DFT (PBE) run on zinc-blende CdTe (F-43m) finished: calculated density = 5.497 g cm⁻³, average distance from each atom to its closest neighbor = 2.866 Å, a-axis length = 6.619 Å, shortest interatomic distance involving Cd = 2.866 Å [experiment: density = 5.8 g/cm³ (zincblende, 300 K), a = 6.48 Å (β, cubic)]
DFT (PBE) run on HfO2 (Pca21) finished: calculated density = 10.22 g cm⁻³, average distance from each atom to its closest neighbor = 2.082 Å, a-axis length = 5.287 Å, unit cell dimension b = 5.073 Å, c-axis lattice parameter = 5.101 Å, shortest interatomic distance involving Hf = 2.054 Å [experiment: HfO2 (tetragonal, P42/nmc): density = 10 g/cm³]
DFT (PBEsol) run on ordered In₀.₅Al₀.₅N (Cm), Cm chemical order, 58% hetero-pairs finished: calculated density = 5.507 g cm⁻³, average distance from each atom to its closest neighbor = 1.959 Å
DFT (PBEsol) run on La₂RuAlO₆ (Fm3̄m) finished: calculated density = 7.340 g cm⁻³, average distance from each atom to its closest neighbor = 2.042 Å, a-axis length = 7.687 Å, mean distance between the ruthenium site and the 6 closest atoms = 1.986 Å